compound & space group & method & remark & E$_{form}$ [eV/atom] \\
\hline
CoAu2Ga2 & P3m1 & r2SCAN & doubtful & -0.03 \\
RuV$_{7}$ & I4/mmm & MACE-MPA-0 (machine-learned potential) & - & -0.18 \\
Sr3Bi2 & R-3c & MACE-MPA-0 (machine-learned potential) & - & -0.81 \\
Sc2PdAg & Fm-3m & PBEsol & - & -0.58 \\
La2SiBr2 & P-3m1 & rev-vdW-DF2 & - & -1.59 \\
Cu$_{3}$TaZr$_{2}$ & P4/mmm & r2SCAN+rVV10 & doubtful: the cells may be in different spin or electronic states, so their differences needn't come from the stated change & 0.01 \\
In$_{8}$Pt$_{6}$Si & R-3 & HSE06 & - & -0.64 \\
In$_{3}$Pt$_{2}$ & P-3m1 & LDA & - & -0.50 \\